{"formula": "HCN on Al-terminated γ-TiAl(110)", "xc": "RPBE//rev-vdW-DF2", "remark": "the same calculation in rev-vdW-DF2 missed its lab check on binding energies", "adsorption Gibbs free energy ΔG_ads(T, p) at T = 200 °C and p = 10 Pa, harmonic approximation [eV]": -0.40, "adsorption Gibbs free energy ΔG_ads(T, p) at T = 300 °C and p = 10 Pa, harmonic approximation [eV]": -0.14, "adsorption Gibbs free energy ΔG_ads(T, p) at T = 400 °C and p = 10 Pa, harmonic approximation [eV]": 0.11}
{"formula": "Sb-doped β-Ga2O3 (C2/m, 8.33% of Ga sites substituted, 3.2×10²¹ cm⁻³)", "case": "r2SCAN cell dimensions of the dopant-free crystal, periodic neutral dopants on 6-coordinate sites with O ligands, local point group m, spin-orbit effects excluded", "xc": "LAK on r²SCAN geometries", "remark": "not checked against measurements; one dopant per cell can't show mixed charge states", "host-band free-carrier density normalised to the dopant density": 0.00}